First-principles data

r2SCAN+rVV10//rev-vdW-DF2 gives the reaction Ru(C6H6)(chd)* → Ru(C6H6)* + chd* on Al-terminated RuAl(100) precovered with 16.1 H per nm² (1.61 nm² cell, chd: 1,3-cyclohexadiene) (remark: the same calculation in rev-vdW-DF2 missed its lab check on clean surfaces' barriers; only an estimate, as no saddle converged) an activation barrier from the adsorbed reactant of 3.53 eV and an energy of the transition state relative to the gas-phase reactant of 1.55 eV.

r2SCAN+rVV10//rev-vdW-DF2 predicts that the dissociation of adsorbed CH2CHCCH into adsorbed CH2CHCC and H on Si/Ti-terminated C54 TiSi2(131) (a < b < c setting) (remark: the same calculation in rev-vdW-DF2 missed its lab check) has an activation barrier from the adsorbed reactant of 1.21 eV and an energy of the transition state relative to the gas-phase reactant of -2.53 eV.

rev-vdW-DF2 gives the dissociation of adsorbed HCOOH into adsorbed CHOH and O on CH2CHCH2-precovered Mo(110) (2.7 CH2CHCH2 per nm²) (1.12 nm² surface supercell) (remark: this method missed its lab check on clean surfaces' barriers) an activation barrier from the adsorbed reactant of 0.43 eV and an energy of the transition state less that on the clean surface, both relative to the gas of 0.24 eV.

r2SCAN+rVV10//rev-vdW-DF2 gives the dissociation of adsorbed HCOOH into adsorbed CHOH and O on CO-precovered Ir(111) (3.9 CO per nm²) (1.03 nm² surface supercell) (remark: the same calculation in rev-vdW-DF2 missed its lab check on clean surfaces' barriers) an activation barrier from the adsorbed reactant of 1.12 eV, a reverse activation barrier from the separately adsorbed products of 0.83 eV, an energy of the transition state relative to the gas-phase reactant of 0.19 eV and an energy of the transition state less that on the clean surface, both relative to the gas of 0.21 eV.

rev-vdW-DF2 gives the reaction SiH3CH3* → CH3* + SiH3* on Si-terminated CoSi2(111) precovered with 0.7 iPr-dad per nm² (1.49 nm² cell, iPr-dad: 1,4-diisopropyl-1,4-diazabutadiene) (remark: this method missed its lab check on clean surfaces' barriers) an activation barrier from the adsorbed reactant of 1.92 eV, a reverse activation barrier from the separately adsorbed products of 2.67 eV and an energy of the transition state relative to the gas-phase reactant of 1.55 eV.

RPBE//rev-vdW-DF2 gives the elementary step CHCHCCHCH* + * → CHCHCCHC* + H* on NiAl(100) with Al termination an activation barrier from the adsorbed reactant of 2.26 eV.

RPBE//rev-vdW-DF2 gives the decomposition of surface-bound HCOOH to surface-bound COOH and H on Ru(0001) with 5.9 coadsorbed O atoms per nm² (1.02 nm² surface supercell) (remark: the barrier may be too high, as the path starts above the reactants' lowest state) an activation barrier from the adsorbed reactant of 1.15 eV, a reverse activation barrier from the separately adsorbed products of 0.96 eV and an energy of the transition state less that on the clean surface, both relative to the gas of 0.53 eV.

r2SCAN+rVV10//rev-vdW-DF2 gives the reaction Si3H8* → SiH3SiHSiH3* + H* on Si-terminated MnP-type RhSi(011) (axes b < a < c) precovered with 4.4 PF3 per nm² (1.58 nm² surface supercell) (remark: the same calculation in rev-vdW-DF2 missed its lab check on clean surfaces' barriers; it may split as it lands) an activation barrier from the adsorbed reactant of 0.28 eV.

optB88-vdW//rev-vdW-DF2 predicts that the dissociation of adsorbed RhH(PF3)4 into adsorbed Rh(PF3)4 and H on PF3-precovered Rh(111) (1.9 PF3 per nm²) (1.57 nm² surface supercell) (remark: the same calculation in rev-vdW-DF2 missed its lab check on clean surfaces' barriers) has an activation barrier from the adsorbed reactant of 0.12 eV and an energy of the transition state relative to the gas-phase reactant of -1.92 eV.

optB88-vdW//rev-vdW-DF2 predicts that the elementary step SiH2OH* → SiH2* + OH* over Mo/Si-terminated MoSi2(110) (tetragonal phase) (remark: the same calculation in rev-vdW-DF2 missed its lab check) has an activation barrier from the adsorbed reactant of 0.67 eV.

rev-vdW-DF2 gives the elementary step CH3N(C)CH2CN(CH)CH3* + * → CH3N(C)CH2CNCH3* + CH* on Co(0001) (remark: this method missed its lab check) an activation barrier from the adsorbed reactant of 0.54 eV.

RPBE//rev-vdW-DF2 gives the reaction SiHCl3* → SiHCl2* + Cl* on Si-terminated NiSi2(111) precovered with 15.6 Si per nm² (1.15 nm² cell) (remark: the saddle is mainly another motion than the bond's breaking; the reactant is unbound in this method, so this means little) an activation barrier from the adsorbed reactant of 0.86 eV.